DFT results

PdNi3GeSi3 (Pm) | DFT-PBE (remark: doubtful: it includes the strain energy of another functional's geometry) | formation energy: -0.4 eV per atom
MgSiO3 (Pbcn), -1.5% biaxial strain in the (010) plane | DFT (LDA) | calculated smallest direct gap: 4.823 eV; vs measured: unstrained MgSiO3 (enstatite, Pbca): band gap = 8.8 eV (300 K, normal-incidence specular reflectance)
Ti3SiC4 (P-43m) | SevenNet-l3i5 (machine-learned potential) | formation energy: -0.1 eV per atom
NiSnP2O8 (C2/m) | DFT (LDA) (remark: doubtful) | electron effective mass: 2.73 electron masses
In2GaAs3 (I-4m2) | DFT-PBE | lowest optical phonon at the zone centre (negative if imaginary): 49.81 cm⁻¹
MgCd2S3 (P3m1) | DFT-PBE | calculated band gap: 1.5 eV
NaLuBiI (P4/mmm) | DFT-PBE | calculated band gap: 0.0 eV
MnNi (Amm2), +1% uniaxial strain along [010] | DFT (LDA) | largest spin moment on one atom: 2.332 μB | energy relative to the unstrained cell: 0.652 meV/atom | uniaxial stress, positive in tension: 1.623 GPa
CdTiH3F3 (Pmmm), +2.4% uniaxial strain along [010] | DFT-PBEsol | longest distance from Cd to its first shell of neighbours: 1.956 Å | mean transverse strain: -0.116 %
RhPt2Pd2Au3 (P2/m), -3% biaxial strain in the (001) plane, other dimensions held | PET-OMat-S (machine-learned potential) | energy relative to the unstrained cell: 40.38 meV/atom | mean in-plane stress, positive in tension: -14.79 GPa
NaAg4Br5 (C2/m), +2.4% biaxial strain in the (001) plane, other dimensions held | GFN1-xTB (tight binding) | energy relative to the unstrained cell: 8.094 meV/atom | mean in-plane stress, positive in tension: 2.036 GPa
FeNiB2 (P2_1/c) | DFT-r2SCAN | magnetic moment: 0.4 μB per atom
Ca2Sb (I4/mmm), on the lattice of La2Sb | DFT-r2SCAN | shear modulus (Hill average): 24.37 GPa | Young's modulus (Hill average): 55.64 GPa | elastic constant C11: 68.52 GPa | elastic constant C12: 20.35 GPa | elastic constant C13: 9.10 GPa | elastic constant C33: 34.99 GPa
CoPtAl2 (Imm2) | MACE-MPA-0 (machine-learned potential) | bulk modulus: 192 GPa
ZrNbSi4 (Amm2), on the lattice of TiNbSi4 | DFT-PBEsol | density of states within about 0.2 eV of the Fermi level: 0.393 states/eV per atom
GaAlAsBi (I2_12_12_1) | DFT-r2SCAN | calculated smallest direct gap: 0.277 eV
HfZr2N3 (P-3m1) | MACE-MPA-0 (machine-learned potential) | lowest optical phonon at the zone centre (negative if imaginary): 94.48 cm⁻¹
BiTeI, 2D slab | DFT-PBEsol | lattice constant a: 4.326 Å | mean distance to the nearest neighbour: 3.095 Å | height between the outermost atoms: 3.762 Å | shortest distance from Te to its first shell of neighbours: 3.026 Å | longest distance from Te to its first shell of neighbours: 3.026 Å
Si2TiO6 (I4/mmm) | DFT-PBEsol | volume: 8 Å³ per atom
CdIn2GeO6 (P-6m2), at 16 GPa | MACE-MPA-0 (machine-learned potential) | volume: 12 Å³ per atom
YGaN2 (R-3m) | optB86b-vdW | electron effective mass: 0.42 electron masses
NbWS4, 2D slab | r2SCAN+SOC | density of states within about 0.2 eV of the Fermi level: 0.395 states/eV per atom
LaTaO4 (I-4m2) | PBE0@PBE | calculated band gap: 4.9 eV
Ti2PtNiSi2 (P2_1/m) | SCAN | density of states within about 0.4 eV of the Fermi level: 0.450 states/eV per atom